* C at the bcc Mo Σ5(001) twist boundary, solute coverage 1.01 atoms/nm²: PBEsol (remark: the same calculation in r2SCAN missed its lab check) min. E$_{seg}$, E(most stable segregation site) − E(most stable site in bulk Mo) -2.89 eV